Computed values

Within r2SCAN, interstitial H near the Si(001)/Al2O3 interface (1.0 Å inside a-Al2O3, from interface 2, the lower Si(001)/a-Al2O3 interface, bonded to 1 O in the +1 charge state and to 1 Si in the -1 state) (remark: one site in one model; the glass itself may hold the carrier; its depth differs with its charge; the same calculation in HSE06 missed its lab check) is found to have a thermodynamic charge-state transition energy (+1/-1) from the top of the silicon valence band of 0.63 eV.